DFT results

With rVV10, we obtain for Ir-site Cu in Ir-Ni compound Ir$_4$Ni in C2/m (on 1 of 24 sublattice sites) (remark: doubtful: it includes the strain energy of another functional's geometry) a substitution energy of 0.29 eV. Calculations on N-site Se in Hf$_3$AlN (hafnium aluminum nitride) in Cmcm (on 1 of 6 sublattice sites) with PET-MAD-S 1.6 (machine-learned potential) yield a substitution energy of 3.42 eV. With LDA, we obtain for Ga substituting for Al in Zn2AlNO2 in Cmc21 (1 in 6) (remark: doubtful: it includes the strain energy of another functional's geometry) a substitution energy of 2.32 eV. With LDA, we obtain for Li substituting for Fe in rhombohedral BiFeO3 in R3c (1 in 8) (remark: doubtful: it includes the strain energy of another functional's geometry) a substitution energy of -1.53 eV. Calculations on Sb-site Li in famatinite (Cu$_3$SbS$_4$) (on 1 of 4 sublattice sites) with r²SCAN yield a substitution energy of -0.63 eV. Calculations on S-site Sb (next to 1 In, 2 Mg and 1 Sc) in MgScInS$_4$ (magnesium scandium indium sulfide) in Imma (on 1 of 16 sublattice sites) with r2SCAN+D3(BJ) yield a substitution energy of 3.75 eV. With LDA, we obtain for Sn-site In in paolovite (Pd$_2$Sn) (on 1 of 8 sublattice sites) (remark: doubtful: it includes the strain energy of another functional's geometry) a substitution energy of 0.03 eV. With GGA-PBEsol, we obtain for Ga-site Sn (site 2 of 3) in Sc-Zn-Ga compound Sc$_3$ZnGa$_2$ in P-3m1 (on 1 of 12 sublattice sites) a substitution energy of 0.05 eV.